## ferroelectric Pca2_1 Hf0.5Zr0.5O2(001) film sandwiched between W(110) electrodes under short-circuit conditions, 8 cation planes, ordered alloy, bcc W strained to the film, abrupt single-domain model, polarization relative to cubic fluorite, pointing from bottom to top, one extra H atom between cation planes 3 and 4 from the bottom, one per 79 Å², neutral cell
LDA on r2SCAN+rVV10 geometries results
remark: not checked against measurements
ΔEf(added H), H2 reference at 0 K, uncorrected: 0.74 eV

## ferroelectric Pca2_1 Hf0.5Zr0.5O2(001) film sandwiched between Mo(110) electrodes under short-circuit conditions, 8 cation planes, ordered alloy, bcc Mo strained to the film, abrupt single-domain model, polarization relative to cubic fluorite, pointing from bottom to top, one extra H atom between cation planes 5 and 6 from the bottom, one per 79 Å², neutral cell
PBEsol with a finer k-mesh on r2SCAN+rVV10 geometries results
remark: not checked against measurements; includes a change in the film far from the defect
ΔEf(added H), H2 reference at 0 K, uncorrected: 1.01 eV